| compound | space group | case | theory | remark | result |
|---|---|---|---|---|---|
| nonpolar orthorhombic Hf0.5Zr0.5O2 (011) surface, space group Pbcn | - | Δμ(H2O) = -1.0 eV vs. the isolated molecule at 0 K, lowest surface-energy termination found | r²SCAN+rVV10 | not checked against measurements | water areal density 7.9 H2O per nm² |
| H2O adsorbed on Rh(211) precovered with 1.7 acac per nm² | - | 1.78 nm² cell, acac: acetylacetonate | r²SCAN+rVV10//rev-vdW-DF2 | the same calculation in rev-vdW-DF2 missed its lab check on clean surfaces; the slab's lower magnetic state isn't used | adsorption energy E_ads (negative = bound) -1.02 eV |
| cyclo[C(CH2CH3)CH2CH2CH2CH]_ads → cyclo[C(CH2CH3)CH2CH2CHCH]_ads + H_ads at the iridium (100) surface | - | - | RPBE//rev-vdW-DF2 | not checked against measurements | reaction energy with each species adsorbed separately -0.28 eV |
| AlN (aluminum nitride) | - | Be incorporated on the Al sublattice paired with Ca incorporated on the Al sublattice, charge -1, spin 1/2, about C1 symmetry, nucleus: Ca with 5 N at 2.18 to 2.92 Å, part of the defect, 2.21 Å from the atom with the most spin | PBEsol on HSE06 geometries | - | ⁴³Ca quadrupolar coupling constant C_Q -2.16 MHz; net unpaired spin inside the atomic Voronoi polyhedron 0.050 electrons |
| clean α-Al2O3(1-102) surface | - | etch step CH3Cl(g) → CH3 (on 1 O) + Cl (on 1 Al) (CH3Cl breaking its C-Cl bond), 1.22 nm² surface cell | HSE06-D3(BJ)//r²SCAN+rVV10 | - | computed electronic band gap of the thin slab prior to the step, with surface states included 5.74 eV; energy of the highest occupied state of the initial slab, referenced to vacuum -7.38 eV; E_LUMO − E_vac of the slab before reaction -1.64 eV; computed E_gap (thin slab, incl. surface states, TS) 4.76 eV; computed band gap of the thin slab with adsorbed products, including surface states 5.31 eV |
| amorphous Si3N4 with 4.3 F and 4.3 NH per nm² | - | etch step (*N)2(*NH)SiF + H2O(g) → (*N)2SiF(OH)···*NH2 (H2O adding across the Si-N back bond (to *NH)), at the Si that starts bonded to F at 1.59, N at 1.69, N at 1.80 and N at 1.84 Å, 1.16 nm² cell | rev-vdW-DF2//r²SCAN+rVV10 | r2SCAN+rVV10 missed its lab check on barriers; its edge-sharing tetrahedra may be unusually reactive; one patch of a glass that a learned potential made; one site of one small amorphous model; the surface is metastable, as it has a lower form | energy barrier from the adsorbed reactants to the transition state 1.87 eV; energy of the transition state with respect to the infinitely separated reactants 1.29 eV |
| zinc-blende GaAs | F-43m | interstitial Pt, charge +1, spin 1/2, about C1 symmetry, nucleus: Ga with 4 As at 2.41 to 2.75 Å and 1 Pt at 2.49 Å, 2.75 Å from the atom with the most spin | r²SCAN on HSE06 geometries | the isotropic part lacks core polarization; in a test radical the isotropic part was over 25% off the all-electron value | ⁶⁹Ga isotropic hyperfine coupling -17.9 MHz; Ga-69 dipolar hyperfine constant A_dip (A∥ = A_iso + 2A_dip) -3.59 MHz |
| a-SiO2 terminated by OH at an areal density of 4.1 nm⁻² | - | band of the bend of OH bonded to Si (the lower in wavenumber of 2 such; 2 modes per cell) at the reacting site before the step O-H* + O-HfBr3* → (O)2HfBr2* + HBr (earlier: HfBr4 binds at O-H and loses Br as HBr), cell area 1.5 nm² | PBEsol | such values missed their lab check in r2SCAN+rVV10; one small patch, and a learned potential made the glass | intensity-weighted centroid of the harmonic frequencies 862 cm⁻¹ |
| reaction Mo(PhEt)2* + O* → Mo(PhEt)* + cyclo[C(CH2CH3)(O)CHCHCHCHCH]* on Mo(110) precovered with 9.1 O per nm² | - | 1.75 nm² cell, PhEt: ethylbenzene | RPBE//rev-vdW-DF2 | includes a transfer of charge that depends on the cell, and is probably overstated; the path may rise further; only an estimate, as no saddle converged | activation energy relative to the separately adsorbed reactants 2.83 eV |
| Si (silicon) | - | substitutional S paired with a H interstitial, charge 0, spin 1/2, about C3v symmetry, nucleus: Si with 1 H at 1.52 Å and 3 Si at 2.33 Å, 4.53 Å from the atom with the most spin | r²SCAN on HSE06 geometries | the cell is far too small for this state | net unpaired spin inside the atomic Voronoi polyhedron 0.006 electrons |
| an O vacancy with added S near the interface of SiO2 on the polar faces of 4H-SiC | - | 0.9 Å into the amorphous SiO2 from interface 1, the Si face, (0001), of 4H-SiC against SiO2 | r2SCAN | one site in one model; shallow levels aren't counted | stable charge state across the 4H-SiC band gap 0.00 e |
| P63mc phase of ZnO incorporating 2.6×10²¹ Ti atoms per cm³ in place of 6.25% of its Zn atoms | - | periodic array of neutral dopants, undoped r2SCAN lattice, site symmetry m, no SOC | HSE06 on r²SCAN geometries | not checked against measurements; another form is close in energy, and other methods may prefer it; unreliable, as the coarse k-mesh may polarize the carriers falsely | magnetic moment per dopant atom 1.19 μ_B; magnetic moment of the titanium atom 0.89 μ_B; magnetic moment on the atoms neighboring Ti 0.01 μ_B |
| tetragonal rutile tin dioxide | - | Cu incorporated on the Sn sublattice, charge 0, spin 3/2, about C2v symmetry, nucleus: O with 1 Cu at 1.92 Å and 2 Sn at 2.05 Å, 1.92 Å from the atom with the most spin | r²SCAN on HSE06 geometries | the ground state is unsure | ¹⁷O NQCC 7.11 MHz; net unpaired spin inside the atomic Voronoi polyhedron 0.170 electrons |
| self-trapped holes (a peroxide at charge +2) in amorphous InGaZnO4 of low density (5.53 g/cm³) | - | on atoms within a few Å of an O site at E_V, originally with an Ga neighbour at 1.95 Å and Zn neighbours at 1.97, 2.04, 2.08 Å, Fermi level at E_C, relative to the perfect film | r2SCAN | a learned potential made the glass; not checked against measurements, and a related check on crystals missed; one site in one model | formation energy in charge state +2 2.16 eV |
| tetragonal (P42/nmc) phase of Hf0.5Zr0.5O2 doped with K on 6.25% of cation sites, with 4.69% of the O sites vacant for charge compensation | - | zero pressure, one Hf15Zr15K2O61 SQS | r²SCAN+rVV10 | not checked against measurements; the tetragonal cell is distorted, and is tetragonal only on average | average ion-clamped dielectric constant ε_∞ 4.73 |
| hydrogen interstitial defect in amorphous In-Ga-Zn oxide of metal composition In:Ga:Zn = 10:1:1 | - | electron chemical potential at the CBM, ½H2 as the reservoir | HSE06 (relaxed in HSE06) | a learned potential made the glass; the activation energy is too high, to judge by measurements | standard deviation over samples of the lowest formation energy plus long-range migration barrier, charge +1 0.08 eV |
| Si on the Ni site at the metastable NiAl(110)‖N-terminated wurtzite AlN(000-1) coincidence interface | - | lowest-energy site, one solute atom per 0.93 nm², 8:11 surface unit cell match, twist angle 12.4°, AlN strain 3.7% and -2.7% | r2SCAN | an idealized interface, with no sites tried inside the AlN; the clean interface may be only metastable | minimum Si-N distance from the solute 1.85 Å; minimum Si-Ni distance from the solute 2.27 Å; Bader charge of solute Si 0.46 e; Voronoi atomic volume of segregated Si 13.6 Å^3 |
| Ni2Si (dinickel silicide) | Pnma | Rh incorporated on the Si sublattice, chemical potentials bounded by the elemental phases or spontaneous vacancy formation, competing compounds not considered | r2SCAN | not checked against measurements | Rh impurity formation energy in the Ni-rich limit, referenced to bulk Rh 0.73 eV; Rh impurity formation energy in the Si-rich limit, referenced to bulk Rh 2.31 eV |
| amorphous In-Ga-Zn-O (In:Ga:Zn = 2:1:3) | - | hydroxyl's O at interstitial H (charge +1) | LAK on r²SCAN geometries | such values missed their lab check; a learned potential made the glass; some sites include a lasting rearrangement of the glass | site-averaged ¹⁷O quadrupolar coupling magnitude abs(C_Q) over 5 sites bonded to 1 In, 1 Ga and 1 Zn 5.73 MHz; unsigned ¹⁷O QCC (C_Q), avg. of the 5 O(1 In, 2 Zn) sites 4.92 MHz; size of the quadrupole coupling C_Q of ¹⁷O, mean over the 5 sites where it's bonded to 3 Zn 4.99 MHz |
| CuAl2 (copper dialuminide) | I4/mcm | randomly distributed substitutional Ta on Al sites, 9% of Al sites, equivalent to 6.2 per 100 total lattice sites | PBEsol | - | N(E_F) 0.38 states/(eV atom) |
| amorphous HfO2 on amorphous InGaZnO4 | - | added F atom (bonded to 2 Hf at 2.04 to 2.11 Å with an angle of 131°; 2.4 Å into the amorphous HfO2 from the interface) at an O vacancy with added 2 F (charge 0; 0.8 Å into the amorphous HfO2 from the interface) in a stack | HSE06 ΔSCF | atoms' shifts narrowly missed their lab check; one small model of the interface; includes a wider rearrangement of the stack; atoms move off their sites | core-level F 1s binding energy (on a scale that puts the mean O 1s line of the amorphous HfO2 at 531 eV, calibrated to one measured line of each element) 685.82 eV |
| tetracation [Ru(NH3)4(H2O)2]⁴⁺ in an aqueous medium | - | octahedrally coordinated, triplet spin state | B3LYP-D4/C-PCM with no outer waters | - | maximum harmonic vibrational wavenumber 3743 cm⁻¹ |
| N_O defect in a-Ga-Zn-O (Ga/Zn = 5/1) | - | for E_F at the conduction band minimum and ½N2 and ½O2 reservoirs, at the oxygen site formerly bound to gallium at 1.84, 1.86 and 2.01 Å | DD-PBE0 | a learned potential made the glass; not checked against measurements, and a related check on crystals missed; a single hole may be bound too weakly; one site in one model; may include the glass's own relaxation | formation energy in charge state 0 4.54 eV |
| the reaction Ni(iPr-dad)2* → Ni(CH3CH(CH3)NCHCHNC(CH3)CH3)(iPr-dad)* + H* on Ni/Si-terminated NiSi(111) precovered with 7.8 Ni per nm² | - | 1.54 nm² cell, iPr-dad: 1,4-diisopropyl-1,4-diazabutadiene | harmonic transition-state theory on r²SCAN+rVV10//rev-vdW-DF2 | the same calculation in rev-vdW-DF2 missed its lab check on clean surfaces' barriers; the barrier may be too high, as the path starts above the reactants' lowest state; may be too fast, as any rise to the separated fragments isn't counted | lg(k_fwd/s⁻¹) at 200 °C 2.1; lg(k_fwd/s⁻¹) at 300 °C 4.1; lg(k_fwd/s⁻¹) at 400 °C 5.5; log10 of the reaction probability per gas-surface collision at 300 °C 0.0 |
| rutile TiO2 | P42/mnm | Sc on Ti's site | HSE06 | - | magnitude of the Sc displacement from its lattice site for defect charge +1 0.13 Å |
| amorphous In-Zn mixed oxide with a molar In-to-Zn ratio of 5:1 | - | O atom (bonded to 3 In and 1 Zn; 3.26 Å from the defect) at an O vacancy (charge +2; the missing O was bonded to 4 In; nearest metals In at 2.3 Å, In at 2.7 Å, In at 2.7 Å, In at 2.9 Å and In at 3.5 Å) | HSE06 on r²SCAN geometries | such values missed their lab check; a learned potential made the glass; includes a lasting rearrangement of the glass | ¹⁷O quadrupolar coupling constant C_Q -3.12 MHz |
| aqueous HO2⁻ etch step that breaks the Zr-O bond of the ZrO2 model cluster Zr(OH)3-OZr(OH)3 but not the etchant's O-O bond | - | with 3 extra explicit water molecules and 1 M etchant, route where the new group first attaches to the metal | ωB97M-V/C-PCM//B3LYP-D4 | this method missed its lab check; in ωB97M-V/SMD it lies below a neighboring minimum, so is no barrier from that side; includes the metal's uptake of water; the metal may hold too few waters; forms with a further bridge, which can be much lower, were left out | Gibbs free energy change from the isolated reactants to the second transition state (hydrogen transfer) at 25 °C -185.8 kJ mol⁻¹ |
| amorphous In-Ga-Zn oxide (In:Ga:Zn = 1:2:1) | - | O atom (bonded to 3 Ga; 3.30 Å from the defect) at an O vacancy holding one H (charge -1; as H on metal; the missing O was bonded to 1 In and 2 Zn; nearest metals Zn at 1.7 Å, Zn at 1.9 Å, In at 2.3 Å, Ga at 3.3 Å and Ga at 3.7 Å) | LAK on r²SCAN geometries | such values missed their lab check; a learned potential made the glass; metals trap two of the electrons, and in HSE06 such forms are almost never as stable as charge +1 | ¹⁷O quadrupolar coupling constant C_Q 4.18 MHz |
| CuCl2 (001) | - | reaction Cu* + Cl* + CH3SH(g) → Cu(SCH3)* + HCl(g) at a top Cu atom (originally bonded to 4 Cl), 1.67 nm² surface cell | r²SCAN+rVV10 | not checked against measurements; a lower magnetic state may exist | ligand uptake energy (negative = exothermic) -0.27 eV |
| amorphous Ga-Zn mixed oxide with a molar Ga-to-Zn ratio of 2:1 | - | O atom (bonded to 2 Ga and 1 Zn at 1.82 to 2.20 Å), pristine, quenched model 3 | LAK on r²SCAN geometries | such values missed their lab check; a learned potential made the glass | ¹⁷O quadrupolar coupling constant C_Q 4.21 MHz |
| Si(001) 2×1 surface without co-adsorbates | - | reaction GeH3* → GeH2* + H* (decomposition of an adsorbed fragment; the group's H moves to a surface Si atom that is three or more bonds from its site) at the two atoms of one dimer (Si-GeH3 and Ge-H), 2.36 nm² surface cell | transition-state theory on r²SCAN+rVV10 | this method missed its lab check on barriers; a bare dimer is flat rather than buckled in some state; a lower path may exist; a spin crossing wasn't calculated; a structure isn't fully relaxed; may be too high, as neighbouring dimers tilt alike at a saddle | log10(k/s⁻¹) at 400 °C 7.8; log10(k/s⁻¹) at 600 °C 8.9; log10(k/s⁻¹) at 800 °C 9.6; log10(k/s⁻¹) at 1000 °C 10.1 |
| reactant-side complex (gas-phase oxidative addition, IrCl3 + H2O → IrH(OH)Cl3) | - | spin triplet | ωB97M-V//ωB97X-D3(BJ) | not checked against measurements; strong spin-orbit coupling is left out | enthalpy at 298 K with respect to the infinitely separated reactants -115.9 kJ mol⁻¹ |